Simulation summary

compound  system  functional  remark  result
pristine α-Al2O3(0001)  C atom (in C5HF6O2; bonded to 3 F and C; one of 2 alike) of reacted hexafluoroacetylacetone (enol) (split into C5HF6O2 (on Al) and H (on O)), areal coverage of 0.73 per square nanometer  r2SCAN+rVV10  other products may be lower  minimum bond distance r_min(C–F) 1.33 Å; longest C–F bond length 1.35 Å; carbon–carbon bond length 1.55 Å; perpendicular height above the outermost heavy atom of the adsorbate-free substrate 3.3 Å
bare (110) face of NiAl  C atom (bonded to 3 F and C; one of 2 alike) of intact adsorbed hexafluoroacetylacetone (enol), areal coverage of 1.08 per square nanometer  r2SCAN+rVV10  -  minimum bond distance r_min(C–F) 1.34 Å; longest C–F bond length 1.35 Å; carbon–carbon bond length 1.52 Å; perpendicular height above the outermost heavy atom of the adsorbate-free substrate 3.0 Å
bare Si(100) in the p(2×2) buckled-dimer reconstruction  C atom (in C2F3O2; bonded to 3 F and C) of reacted CF3COOH (split into C2F3O2 (on Si) and H (on Si)), areal coverage of 0.85 per square nanometer  r2SCAN+rVV10  other products may be lower  minimum bond distance r_min(C–F) 1.33 Å; longest C–F bond length 1.35 Å; carbon–carbon bond length 1.52 Å; perpendicular height above the outermost heavy atom of the adsorbate-free substrate 2.4 Å
pristine Ir(111)  C atom (bonded to 2 F, and to 2 Ir of the surface) of intact adsorbed CF2, areal coverage of 0.98 per square nanometer  r2SCAN+rVV10  -  minimum bond distance r_min(C–F) 1.35 Å; longest C–F bond length 1.36 Å; adsorbate–substrate bond distance d(C–Ir) 2.06 Å; perpendicular height above the outermost heavy atom of the adsorbate-free substrate 1.7 Å
β-Si3N4(0001) with 6.0 NH2 and 6.0 NH per nm²  C atom (in C2F3O2, which has no bond to the surface; bonded to 3 F and C) of reacted CF3COOH (split into C2F3O2 (with no bond to the surface) and H (on N)), coverage 0.67 per nm²  r2SCAN+rVV10  other products may be lower  minimum bond distance r_min(C–F) 1.34 Å; longest C–F bond length 1.36 Å; carbon–carbon bond length 1.56 Å; perpendicular height above the outermost heavy atom of the adsorbate-free substrate 2.6 Å
clean NiSi(010) surface (indexed in Pnma with b as the shortest axis)  C atom (in C4F5; bonded to 2 F and C, and to Si of the surface) of reacted hexafluorobutadiene (split into C4F5 (on Ni and Si) and F (on Si)), areal coverage of 0.89 per square nanometer  r2SCAN+rVV10  the thin slab distorts; the surface is metastable, as it has a lower form; other products may be lower  minimum bond distance r_min(C–F) 1.36 Å; longest C–F bond length 1.42 Å; carbon–carbon bond length 1.54 Å; adsorbate–substrate bond distance d(C–Si) 1.97 Å; perpendicular height above the outermost heavy atom of the adsorbate-free substrate 1.7 Å